Calculated properties

Calculations on Ga5 Mo2 in P4/mbm with r2SCAN meta-GGA yield a volume-specific absorption cross-section σ_abs/V of a small sphere in H₂O (400–700 nm) of 12 μm²/μm³ and a volume-specific absorption cross-section σ_abs/V of a small sphere in H₂O (700–1350 nm) of 4.4 μm²/μm³.

With r2SCAN meta-GGA, we obtain for Ag5 Pd6 Sb1 in Immm a volume-specific absorption cross-section σ_abs/V of a small sphere in H₂O (400–700 nm) of 23 μm²/μm³ and a volume-specific absorption cross-section σ_abs/V of a small sphere in H₂O (700–1350 nm) of 5.1 μm²/μm³.